Simulation summary

Compound & Space group & Case & Method & Remark & Result \\
\hline
Pd$_4$RhZn$_5$ & P4/mmm & uniaxial [001] strain of +3% & HSE12s & - & density of states within about 0.2 eV of the Fermi level 0.237 states/eV per atom \\
Al$_2$C$_2$NbZr$_3$ & P3m1 & - & PBEsol & - & density of states within about 0.2 eV of the Fermi level 0.378 states/eV per atom; shear modulus (Hill average) 99.62 GPa; Young's modulus (Hill average) 242.7 GPa; elastic constant C11 276.5 GPa; elastic constant C12 70.80 GPa; elastic constant C13 88.98 GPa \\
Hf$_2$Sn & I4/mmm & - & r²SCAN & doubtful: the average over energy may be far from the value at the Fermi level itself, and can even change the other way & density of states within about 0.2 eV of the Fermi level 0.456 states/eV per atom \\
Mg2RuCu & P4/mmm & +1% biaxial strain in the (110) plane & SCAN & - & density of states within about 0.2 eV of the Fermi level 0.445 states/eV per atom; mean Fermi velocity 4.712 10⁵ m/s \\
CrCu$_2$Pd$_5$ & I4/mmm & at the lattice parameters of CrNi$_5$Cu$_2$ & r²SCAN & - & density of states within about 0.2 eV of the Fermi level 0.571 states/eV per atom; spin polarisation near the Fermi level 25.99 %; shear modulus (Hill average) 155.3 GPa; Young's modulus (Hill average) 424.5 GPa; elastic constant C11 664.6 GPa; elastic constant C12 495.3 GPa \\
LaMgAl4 & F-43m & - & OFR2 & - & density of states within about 0.2 eV of the Fermi level 0.926 states/eV per atom \\
Co$_3$NiSi$_4$Ta$_2$ & P-4m2 & at the lattice parameters of Hf$_2$Co$_3$NiSi$_4$ & PBEsol & - & density of states within about 0.2 eV of the Fermi level 0.599 states/eV per atom; spin polarisation near the Fermi level -10.05 %; largest spin moment on one atom 0.499 μB; magnetocrystalline anisotropy (positive for an easy axis) 0.026 meV/atom; magnetocrystalline anisotropy per volume (positive for an easy axis) 0.320 MJ/m³; orbital moment of the most magnetic element 0.017 μB \\
SrPt2Zn3 & P6/mmm & - & r²SCAN & - & density of states within about 0.2 eV of the Fermi level 0.387 states/eV per atom \\
FeRh4Zn2Sn & P4/mmm & - & v2-sregTM & - & density of states within about 0.2 eV of the Fermi level 0.208 states/eV per atom; spin polarisation near the Fermi level -12.77 %; largest spin moment on one atom 3.248 μB \\
AsC$_2$SeZr$_4$ & P-6m2 & at the lattice parameters of Ti$_4$C$_2$AsSe & PBEsol & - & density of states within about 0.2 eV of the Fermi level 0.378 states/eV per atom \\
Ag$_3$CuSe$_2$ & R32 & - & TPSS & - & density of states within about 0.2 eV of the Fermi level 0.055 states/eV per atom \\
Al$_3$Cu$_2$ & P-3m1 & - & PBEsol & - & density of states within about 0.2 eV of the Fermi level 0.263 states/eV per atom \\
B$_3$W$_2$ & Imm2 & biaxially strained by +0.5% in the (100) plane & r2SCAN-L & - & density of states within about 0.2 eV of the Fermi level 0.265 states/eV per atom \\
CoMo$_4$Nb$_5$ & P4/mmm & - & AM05 & - & density of states within about 0.2 eV of the Fermi level 0.775 states/eV per atom \\
N$_4$Sc$_2$Ti$_3$ & P-3m1 & biaxially strained by +2% in the (0001) plane & optPBE-vdW & - & density of states within about 0.2 eV of the Fermi level 0.491 states/eV per atom; energy relative to the unstrained cell 11.96 meV/atom; mean in-plane stress, positive in tension 8.474 GPa \\
InPt$_2$U & Fm-3m & - & LDA & not the ground state & density of states within about 0.2 eV of the Fermi level 1.620 states/eV per atom; mean Fermi velocity 2.294 10⁵ m/s; spin polarisation near the Fermi level 38.42 %; largest spin moment on one atom 1.236 μB \\
ordered Ta$_{0.25}$Nb$_{0.75}$As$_{0.5}$P$_{0.5}$ & C2 & - & WC & - & density of states within about 0.2 eV of the Fermi level 0.150 states/eV per atom \\
CoRhV$_2$ & P4/mmm & - & SCAN+rVV10 & - & density of states within about 0.2 eV of the Fermi level 1.111 states/eV per atom; mean Fermi velocity 3.325 10⁵ m/s \\
FeInRuV & F-43m & at the lattice parameters of TaRuFeIn & PBEsol & - & density of states within about 0.2 eV of the Fermi level 0.328 states/eV per atom; mean Fermi velocity 2.069 10⁵ m/s; shear modulus (Hill average) 56.72 GPa; Young's modulus (Hill average) 151.7 GPa; elastic constant C11 250.8 GPa; elastic constant C12 107.8 GPa \\
Br$_2$La$_2$Sb & P-3m1 & - & r2SCAN+D3(BJ) & - & density of states within about 0.2 eV of the Fermi level 0.390 states/eV per atom \\
AlOSc$_3$ & Pm-3m & biaxially strained by +1.5% in the (111) plane & r²SCAN & - & density of states within about 0.2 eV of the Fermi level 0.691 states/eV per atom; energy relative to the unstrained cell 5.168 meV/atom; mean in-plane stress, positive in tension 3.294 GPa \\
B$_2$C$_2$Lu & P4/mbm & shear strain of +3% between the [110] and [001] directions & PBEsol & - & density of states within about 0.2 eV of the Fermi level 0.149 states/eV per atom; energy relative to the unstrained cell 2.157 meV/atom; shear stress 2.582 GPa \\
Nb$_4$Pd$_3$ & P6/mmm & - & PBEsol & - & density of states within about 0.2 eV of the Fermi level 0.864 states/eV per atom; shear modulus (Hill average) 108.2 GPa; Young's modulus (Hill average) 277.8 GPa; elastic constant C11 392.7 GPa; elastic constant C12 131.9 GPa; elastic constant C13 118.4 GPa \\
CoPd$_5$ & Cmmm & at p = 5 GPa & r2SCAN-L & - & density of states within about 0.2 eV of the Fermi level 1.211 states/eV per atom; spin polarisation near the Fermi level -54.28 %; largest spin moment on one atom 2.148 μB \\
AgAlCo & P3m1 & - & PBEsol+SOC & - & density of states within about 0.2 eV of the Fermi level 0.676 states/eV per atom; largest spin moment on one atom 1.790 μB; largest orbital moment on one atom, in size 0.127 μB \\
Pd$_3$Si$_4$ & C2/m & biaxially strained by +1% in the (100) plane & SOGGA11 & - & density of states within about 0.2 eV of the Fermi level 0.347 states/eV per atom \\
Au2InGa2 & P63/mmc & +2% uniaxial strain along [0001] & r²SCAN & - & density of states within about 0.2 eV of the Fermi level 0.304 states/eV per atom; energy relative to the unstrained cell 2.984 meV/atom; uniaxial stress, positive in tension 2.428 GPa \\
ordered Ga$_{0.6}$Al$_{0.4}$P$_{0.2}$Sb$_{0.8}$ & R3m & uniaxial [11-20] strain of -3.6% & r2SCAN-L & - & density of states within about 0.2 eV of the Fermi level 0.019 states/eV per atom \\
CuRu$_8$ & I4/mmm & - & PBEsol & - & density of states within about 0.2 eV of the Fermi level 0.882 states/eV per atom; shear modulus (Hill average) 179.7 GPa; Young's modulus (Hill average) 451.8 GPa; elastic constant C11 557.7 GPa; elastic constant C12 153.2 GPa; elastic constant C13 218.7 GPa \\
CuP$_4$Pd$_3$Sr$_2$ & P-4m2 & biaxially strained by -1.5% in the (001) plane & r²SCAN & doubtful & density of states within about 0.2 eV of the Fermi level 0.320 states/eV per atom; energy relative to the unstrained cell 3.891 meV/atom \\
AuNb$_2$ & C2/m & - & PBEsol & - & density of states within about 0.2 eV of the Fermi level 0.904 states/eV per atom; shear modulus (Hill average) 56.79 GPa; Young's modulus (Hill average) 154.7 GPa; Poisson's ratio (Hill average) 0.362; longitudinal speed of sound in a polycrystal 4.637 km/s; transverse speed of sound in a polycrystal 2.159 km/s \\
N$_3$Ti$_2$W$_2$ & I4/mmm & - & LAK & - & density of states within about 0.2 eV of the Fermi level 0.322 states/eV per atom \\